{"compound": "Sb₂Te₃", "system": "primary Te recoil, tetradymite structure, PKA bonded to 6 Sb, 140-atom supercell at 0 K, r2SCAN+rVV10 lattice, recoil about 3° off a bond axis, pointing toward that neighbour, 3° from the nearest bond direction, 132° from the c axis, impact parameter 0.2 Å with the Sb atom 3.2 Å ahead, single trajectory at 9.09 eV recoil energy", "method": "r2SCAN molecular dynamics", "PE at 79.18 fs, referenced to the perfect lattice [eV]": 3.77, "PE at 118.41 fs, referenced to the perfect lattice [eV]": 3.35, "PE at 176.56 fs, referenced to the perfect lattice [eV]": 4.92, "PE at 266.56 fs, referenced to the perfect lattice [eV]": 5.49, "PE at 394.06 fs, referenced to the perfect lattice [eV]": 4.66, "PE at 589.06 fs, referenced to the perfect lattice [eV]": 3.72}
{"compound": "BN", "space_group": "F-43m, #216", "system": "primary B recoil, one simulation of a primary knock-on atom with 4 bonds to nitrogen, 0 K cell of 184 atoms, launched with 61.6 eV roughly 3° off [-1-1-1] and 68° from head-on toward a bonded neighbor, launch line passing 0.2 Å from the nitrogen atom 4.7 Å ahead", "method": "DFT-r2SCAN", "remark": "not checked against measurements", "maximum potential energy along the trajectory relative to the perfect crystal [eV]": 43.89}
{"compound": "GaP", "space_group": "F-43m, #216", "system": "primary P recoil, struck atom bonded to 4 Ga, 15.7 eV transferred, single event, 144 atoms per cell, 0 K, initial momentum along [1 0.08 0.09], 55° off the direction to a bonded atom, Ga lying 4.3 Å downrange at a lateral offset of 1.4 Å", "method": "HSE06 on r2SCAN geometries", "remark": "not checked against measurements", "maximum potential energy along the trajectory relative to the perfect crystal [eV]": 12.91}
{"compound": "GaN", "space_group": "P63mc", "system": "recoiling Ga atom, wurtzite structure, bonded to 4 N, 192-atom cell at 0 K, kicked along [-0.73 1 -0.27 -0.28], 43° from pointing at a bonded neighbour, on a line that passes 1.0 Å from the N atom 3.6 Å ahead, one trajectory after a recoil of 61.6 eV", "method": "DFT-r2SCAN", "remark": "not checked against measurements", "maximum potential energy along the trajectory relative to the perfect crystal [eV]": 47.34}